Calculated properties

## RuIr3 (110) surface (I4/mmm, tetragonal)
r2SCAN results
surface formation energy: 3.18 J/m2

## Sr2NiGe3 (Fmmm, orthorhombic)
r2SCAN results
incompressibility: 61 GPa